According to r²SCAN+rVV10, Sr5As2P6 (C2/m) has a crystallographic density Dx of 3.72 g/cc, an E_hull (compound itself excluded from the hull) of 67 meV per atom and a cohesive energy of 3.86 eV/atom.